First-principles data

Sr2Au in I4/mcm, neutral Au vacancy, 24-atom cell, Au-rich / r²SCAN+D4 / formation energy: 1.79 eV
LaYCo₂(010) in Amm2, 8.0 Å thin film / HSE / work function: 2.90 eV
Fe₅Al₄Si in P4/mmm / SevenNet-0 (machine-learned potential) / lowest optical phonon at the zone centre (negative if imaginary): 65.87 cm⁻¹
Zr3Ti2NbN6 in P3m1, C substituting for N (site 3 of 6), 4.17% C / PBEsol+DMFT / largest lasting moment of a d shell in the paramagnet: 0.121 μB / largest instantaneous moment of a d shell: 1.611 μB
ordered Ge₃.₅Si₃.₅C in P1 / GFN1-xTB (tight binding) / theoretical gap between filled and empty levels: 0.000 eV
ferroelectric α-K₂ZnBr₄, neutral V_K (site 2 of 2), 28-atom host supercell, chemical potentials taken from the elemental phases / r²SCAN / formation energy: 5.17 eV
Sr₆RhGa₂(101̄0) in P6̄2m, 22.9 Å thin film / r²SCAN+SOC (remark: doubtful: it includes the strain energy of another functional's geometry) / surface energy: 0.51 J/m²
Nb₃Co in Pm3̄n / GGA-PBEsol / highest zone-centre vibration of the computed cell: 321.9 cm⁻¹ / Poisson's ratio (Hill average): 0.312 / longitudinal speed of sound in a polycrystal: 6.066 km/s / transverse speed of sound in a polycrystal: 3.168 km/s / elastic Debye temperature: 420.8 K
Ag7Cu in Cmmm, neutral Ag vacancy (next to 12 Ag), 32-atom cell / HSE (remark: doubtful) / density of states within about 0.4 eV of the Fermi level: 0.217 states/eV per atom
ordered BeSnP₀.₅As₁.₅ in C2 / LDA / hole mass (harmonic mean over directions): 0.157 m_e
CoNiAs in F-43m, (110) surface, 3.8 Å film / r²SCAN / work function: 4.72 eV
Cu₂PdSn in Pmn2₁, neutral V_Sn, 32-atom host supercell, chemical potentials taken from the elemental phases / GGA-PBEsol / formation energy: 2.20 eV
Ti4NiZn in P4/mmm / WC (remark: doubtful: it includes the strain energy of another functional's geometry) / formation energy: -0.24 eV per atom
ordered In₀.₈Al₀.₂N in I4̄m2, C_N (site 3 of 3), 1 out of 25 / HSE / theoretical widest gap near the Fermi level: 0.960 eV / theoretical gap between filled and empty levels: 0.960 eV / net spin moment of the cell: 1 μB / largest spin moment on one atom: 0.408 μB
RbCu2I3 in Pnma, Tl substituting for Rb, 1 in 8 / vdW-DF2 (remark: doubtful: it includes the strain energy of another functional's geometry) / substitution energy: 1.90 eV
ordered Cu₅Hg₂Al₀.₅Ga₀.₅ in Cmmm / r²SCAN / density of states within about 0.4 eV of the Fermi level: 0.234 states/eV per atom